| formula | space group | system | method | remark | E$_{vac}$ − E$_{F}$ [eV] |
|---|---|---|---|---|---|
| Rh2Pd3 | - | (0001) film, about 11 Å thick ({111} on the underlying cubic axes) | MS1 | - | 5.17 |
| (100) YCuBC surface | P4/nmm | 5.3 Å film | DFT-PBEsol | - | 3.76 |
| (100) SrAgCu surface | I$\bar{4}$m2 | 6.4 Å film | HISS | - | 3.34 |
| HfTe | P4/nmm | 2D sheet, 1 layer | rVV10 | - | 3.55 |
| (10$\bar{1}$0) Ca$_{3}$RhGa$_{3}$Ge$_{2}$ surface | P$\bar{6}$2m | 11.9 Å film | BEEF-vdW | - | 3.18 |
| (100) LaIrRhSb$_{2}$ surface | P4/nmm | 4.6 Å film | HLE17 | - | 4.39 |
| (001) Sn$_{3}$TeSe$_{3}$ surface | P2$_{1}$/m | 11.6 Å film | SOGGA | - | 4.51 |
| Hf2ZrNbN4 | P-6m2 | (11-20) surface, 7.7 Å film | HISS | - | 4.06 |
| Nb2IrSi2 | P4/mbm | (100) surface, 12.2 Å film | r2SCAN+SOC | - | 4.30 |
| (110) Y$_{2}$RuNi surface | P4/mmm | 4.7 Å film | DFT (r2SCAN) | - | 3.28 |
| (110) Ti$_{4}$VFe$_{5}$ surface | P4/mmm | 8.2 Å film | DFT-PBEsol | - | 4.59 |
| Ba2Sr3Ca4 | C2/m | (001) surface, 8.6 Å film | DFT (r2SCAN) | - | 2.58 |
| (010) RbO$_{2}$F$_{2}$ surface | C2/m | 6.6 Å film | DFT-PBEsol | doubtful: the cells may differ in a second way, such as a distortion that only some of them made, so their differences needn't come from the stated change | 5.63 |
| (010) Co$_{2}$Pt$_{2}$NiAl surface | C2/m | 7.4 Å film | DFT (r2SCAN) | - | 4.84 |
| (110) RhBi$_{4}$ surface | P4/nbm | 19.9 Å film | DFT (r2SCAN) | - | 3.99 |
| (110) CdSnBi$_{2}$ surface | I$\bar{4}$2d | 7.1 Å film | mBEEF | - | 4.58 |
| (010) Hf$_{2}$NbAl surface | Cmcm | 14.8 Å film | TM | - | 3.91 |
| (110) Pd$_{5}$Ag surface | P4/mmm | 11.7 Å film | DFT-PBEsol | - | 5.11 |
| (10$\bar{1}$0) Hf$_{3}$Ti$_{3}$GeSi$_{2}$ surface | P$\bar{6}$2m | 6.0 Å film | DFT-PBEsol | - | 4.00 |
| SrAuAg | P-6m2 | (11-20) surface, 4.7 Å film | DFT (LDA) | doubtful | 3.74 |
| (001) CaMg$_{4}$Ag$_{2}$ surface | P4$_{2}$/mnm | 6.8 Å film | DFT (LDA) | - | 3.21 |
| BaSrPt2Ga2 | P-3m1 | (11-20) surface, 8.7 Å film | r2SCAN+SOC | - | 3.15 |
| (10$\bar{1}$0) La$_{3}$PdGa$_{3}$Ge$_{2}$ surface | P$\bar{6}$2m | 18.8 Å film | r2SCAN+SOC | - | 2.49 |
| (010) Ba$_{4}$SrAu surface | P2$_{1}$/m | 8.4 Å film | DFT-PBEsol | - | 2.35 |
| ordered Zr$_{0.75}$Ti$_{0.25}$Se$_{0.5}$Te$_{1.5}$ | P2/m | 2D sheet, 2 layers | DFT (LDA) | - | 5.18 |
| (10$\bar{1}$0) FeGa$_{2}$Al$_{6}$ surface | P$\bar{6}$2m | 18.2 Å film | DFT (LDA) | - | 4.20 |
| (110) Ti$_{2}$CrAg surface | P4/mmm | 4.3 Å film | DFT-PBEsol | - | 4.16 |
| TiPdIn | - | (10-10) film, about 8 Å thick | DFT (LDA) | - | 5.07 |
| GaSnTe | R-3m | sheet, 1 layer | r2SCAN+D3(BJ) | - | 4.37 |
| Ta4Rh5In | P4/mmm | (101) surface, 8.5 Å film | r2SCAN+SOC | - | 4.15 |
| (001) AgCuSb surface | P4/nmm | 12.6 Å film | DFT (r2SCAN) | - | 4.53 |
| TiV2Ru | F-43m | (110) surface, 6.4 Å film | hybrid DFT (HSE06) | - | 4.65 |